MgY2O4 (space group Imma) was studied in hybrid DFT (HSE06), where its theoretical smallest valence-to-conduction band gap at the same k-point equals 5.212 eV, its Hill-averaged shear modulus GH equals 41.74 GPa, its modulus of elasticity (Hill average) equals 113.4 GPa, its VRH Poisson's ratio equals 0.359, its longitudinal sound velocity vl (polycrystalline) equals 6.465 km/s and its speed of sound (shear waves, polycrystal) equals 3.034 km/s.